Computed values

single tantalum atom on the (0001) face of magnesium by GGA-PBEsol (remark: the same calculation in r2SCAN+rVV10 missed its lab check on metal adatoms) → adatom adsorption energy E$_{ads}$ (gas-phase atom as zero, negative if bound) -3.308 eV
a single In adatom on 4H-SiC(0001), with one H on each top Si atom by rev-vdW-DF2 (remark: the same calculation in r2SCAN+rVV10 missed its lab check on metal adatoms) → adatom adsorption energy E$_{ads}$ (gas-phase atom as zero, negative if bound) -0.413 eV
single tin atom on the (110) face of tantalum by GGA-PBEsol (remark: the same calculation in r2SCAN+rVV10 missed its lab check on metal adatoms) → adatom adsorption energy E$_{ads}$ (gas-phase atom as zero, negative if bound) -4.409 eV
single phosphorus atom on the (100) face of gold by RPBE (remark: not checked against measurements) → adatom adsorption energy E$_{ads}$ (gas-phase atom as zero, negative if bound) -3.517 eV
single adsorbed gallium atom on bare (0001)-oriented theta-TaN terminated by its tantalum plane by rev-vdW-DF2 (remark: the same calculation in r2SCAN+rVV10 missed its lab check on metal adatoms) → adatom adsorption energy E$_{ads}$ (gas-phase atom as zero, negative if bound) -3.389 eV
single Ti adatom on uncoated InP(110) by rev-vdW-DF2 (remark: the same calculation in r2SCAN+rVV10 missed its lab check on metal adatoms; the adatom is metastable, as it's lower once it enters or rearranges the surface; it lies within the top layers, so is no ordinary adatom) → adatom adsorption energy E$_{ads}$ (gas-phase atom as zero, negative if bound) -4.808 eV
single Ir adatom on 0.25 ML C/Ir(111) by r²SCAN+rVV10 (remark: this method missed its lab check on metal adatoms; the added element's arrangement is assumed) → adatom adsorption energy E$_{ads}$ (gas-phase atom as zero, negative if bound) -7.687 eV
single manganese atom on the (100) face of aluminum by r²SCAN+rVV10 (remark: this method missed its lab check on metal adatoms) → adatom adsorption energy E$_{ads}$ (gas-phase atom as zero, negative if bound) -2.669 eV
one Mo atom coadsorbed with 0.25 monolayer of S on Pt(111) by RPBE (remark: the same calculation in r2SCAN+rVV10 missed its lab check on metal adatoms; the adatom is metastable, as it's lower once it enters or rearranges the surface; the added element's arrangement is assumed) → adatom adsorption energy E$_{ads}$ (gas-phase atom as zero, negative if bound) -4.000 eV
individual tantalum atom adsorbed on the (0001) surface of titanium under an equibiaxial compressive strain of 1.5% by r²SCAN+rVV10 (remark: this method missed its lab check on metal adatoms; functionals disagree on its spin) → adatom adsorption energy E$_{ads}$ (gas-phase atom as zero, negative if bound) -6.124 eV
single Co adatom on the Cu(111) surface alloy with 25 at.% Ag in the outermost layer by r²SCAN+rVV10 (remark: this method missed its lab check on metal adatoms; the added element's arrangement is assumed) → adatom adsorption energy E$_{ads}$ (gas-phase atom as zero, negative if bound) -3.316 eV
a single P adatom on Ru(10-10) by RPBE (remark: not checked against measurements; the program warned about an electronic state; the slab's magnetism may be an artefact) → adatom adsorption energy E$_{ads}$ (gas-phase atom as zero, negative if bound) -5.537 eV
isolated Mg adatom on F-covered Si(111) (F bound 1:1 to the top-layer Si atoms) by GGA-PBEsol (remark: the same calculation in r2SCAN+rVV10 missed its lab check on metal adatoms; an idealized termination) → adatom adsorption energy E$_{ads}$ (gas-phase atom as zero, negative if bound) -1.119 eV
a single W adatom on Mo(110) with Ru in a quarter of its top layer by RPBE (remark: the same calculation in r2SCAN+rVV10 missed its lab check on metal adatoms; the added element's arrangement is assumed) → adatom adsorption energy E$_{ads}$ (gas-phase atom as zero, negative if bound) -6.285 eV
individual manganese atom adsorbed on the (110) surface of tungsten under an equibiaxial compressive strain of 3% by r²SCAN+rVV10 (remark: this method missed its lab check on metal adatoms) → adatom adsorption energy E$_{ads}$ (gas-phase atom as zero, negative if bound) -3.464 eV
single Si adatom on uncoated GaAs(110) by GGA-PBEsol (remark: not checked against measurements; the adatom is metastable, as it's lower once it enters or rearranges the surface) → adatom adsorption energy E$_{ads}$ (gas-phase atom as zero, negative if bound) -3.194 eV
a single Hf adatom on monolayer 1T-SnS2 by HSE06+D3(BJ)//r²SCAN+rVV10 (remark: the same calculation in r2SCAN+rVV10 missed its lab check on metal adatoms; the program warned about an electronic state; may depend on the cell and k-mesh) → adatom adsorption energy E$_{ads}$ (gas-phase atom as zero, negative if bound) -6.345 eV
single Ag adatom on uncoated InAs(110) by r²SCAN+rVV10 (remark: this method missed its lab check on metal adatoms) → adatom adsorption energy E$_{ads}$ (gas-phase atom as zero, negative if bound) -1.890 eV
single Mo adatom on a coherently strained Co bilayer on a substrate of Rh(111) by GGA-PBEsol (remark: the same calculation in r2SCAN+rVV10 missed its lab check on metal adatoms; it's partly embedded in the top layer; functionals disagree on its spin; the added element's arrangement is assumed) → adatom adsorption energy E$_{ads}$ (gas-phase atom as zero, negative if bound) -5.780 eV